DFT results

- Ba3GaTiN4 (C2): r²SCAN formation enthalpy -1.04 eV/atom
- InTaO2 (P-1): r²SCAN formation enthalpy -2.06 eV/atom
- FeGa2Sn (P-1): r²SCAN formation enthalpy 0.00 eV/atom
- MgSi (P2_1/m): r²SCAN formation enthalpy -0.03 eV/atom
- FeGa3O6 (P-6m2): PBE0 formation enthalpy -1.82 eV/atom
- CoSbF6 (P-1): r2SCAN+U+rVV10 formation enthalpy -2.40 eV/atom
- K4Sr4TiNb4Tc3O24 (P-43m): r²SCAN formation enthalpy -2.73 eV/atom
- SnSe3 (C2/m): r2SCAN+rVV10 formation enthalpy -0.18 eV/atom
- BiRuSiO5 (C2/c): r²SCAN formation enthalpy -1.79 eV/atom
- CaMn3Au2 (P6/mmm): r²SCAN formation enthalpy -0.34 eV/atom
- Mo5O14Cl2 (P2_1): r2SCAN+rVV10 formation enthalpy -1.98 eV/atom
- AgHg2InTe4 (P-42m): r2SCAN+rVV10 formation enthalpy -0.24 eV/atom